At the the study of adsorption in HSE06 (starting from r2SCAN+rVV10's structures) level, the (11-20) surface of Ge4Te3S in R3m shows an adsorption energy of O by HSE06 of 1.20 eV, an adsorption energy of S by HSE06 of 0.52 eV and an adsorption energy of O less that of S by HSE06 of 0.68 eV.
At the the study of adsorption in HSE06 (starting from r2SCAN+rVV10's structures) level, the (110) surface plane of chalcopyrite zinc tin diarsenide in I-42d shows an adsorption energy of O by HSE06 of 1.34 eV, an adsorption energy of S by HSE06 of 0.17 eV and an adsorption energy of O less that of S by HSE06 of 1.18 eV.
At the the study of adsorption in HSE06 (starting from r2SCAN+rVV10's structures) level, the (010) surface plane of AgCdAlTe3 in Cm shows an adsorption energy of O by HSE06 of 1.03 eV, an adsorption energy of S by HSE06 of 0.32 eV and an adsorption energy of O less that of S by HSE06 of 0.71 eV.
According to the study of adsorption in HSE06 (starting from r2SCAN's structures), the (11-20) surface plane of ZnAlAsS in R3m has an adsorption energy of O by HSE06 of 0.23 eV, an adsorption energy of S by HSE06 of 0.01 eV and an adsorption energy of O less that of S by HSE06 of 0.22 eV.
According to the study of adsorption in HSE06 (starting from r2SCAN's structures), the (112) surface plane of calcium selenogallate in Fddd has an adsorption energy of O by HSE06 of 1.50 eV, an adsorption energy of S by HSE06 of 0.58 eV and an adsorption energy of O less that of S by HSE06 of 0.93 eV.
According to the study of adsorption in HSE06 (starting from r2SCAN's structures), the (010) surface of Nd2SiP in Cmcm has an adsorption energy of O by HSE06 of -1.01 eV, an adsorption energy of S by HSE06 of -2.39 eV and an adsorption energy of O less that of S by HSE06 of 1.38 eV.
At the the study of adsorption in HSE06 (starting from r2SCAN's structures) level, the (110) surface plane of WSi in P4/nmm shows an adsorption energy of O by HSE06 of -0.711 eV.
At the the study of adsorption in HSE06 (starting from r2SCAN's structures) level, the (0001) surface of Zr2InN in P63/mmc shows an adsorption energy of O by HSE06 of -3.299 eV.
At the the study of adsorption in HSE06 (starting from r2SCAN's structures) level, the (11-3) surface plane of CaAu2Al3 in C2/m shows an adsorption energy of O by HSE06 of -2.09 eV.
According to the study of adsorption in HSE06 (starting from r2SCAN's structures), the (10-10) surface plane of Nb2AlC MAX phase in P6_3/mmc has an adsorption energy of O by HSE06 of -2.11 eV.
According to the study of adsorption in HSE06 (starting from r2SCAN+rVV10's structures), the (110) surface plane of rock salt lead polonide has an adsorption energy of O by HSE06 of 2.12 eV, an adsorption energy of S by HSE06 of 0.86 eV and an adsorption energy of O less that of S by HSE06 of 1.25 eV.
According to the study of adsorption in HSE06 (starting from r2SCAN's structures), the (310) surface plane of YZr4N4 in I4/m has an adsorption energy of O by HSE06 of -3.06 eV.